[DFT-PBEsol] monoclinic CdHgZn2Te4 (cadmium mercury zinc telluride) in #6, -1.2% biaxial strain parallel to (001): volume per atom = 30.7 Å³/atom